compound & space group & functional & ΔHf [eV/atom] \\
\hline
MgHgZn4O6 & Cm & SevenNet-l3i5 (machine-learned potential) & -1.4 \\